Simulation summary

Crystal; Symmetry; Case; Method; Remark; Result
MoGeSi; P21/m; +2% uniaxial strain along [100]; PET-OMat-S (machine-learned potential); -; volume per atom 15.3 Å3/atom
PbB2GeO6; R-3; -; PBEsol; without LO-TO splitting; maximum zone-center phonon frequency (no LO-TO splitting) 1221 cm⁻¹
Pb3Sn2O7; I4/mmm; -; LAK; doubtful: it includes the strain energy of another functional's geometry; formation enthalpy -1.64 eV per atom
Tl8WSSe6; P3m1; -; r2SCAN; doubtful: it includes the strain energy of another functional's geometry; formation enthalpy 0.03 eV per atom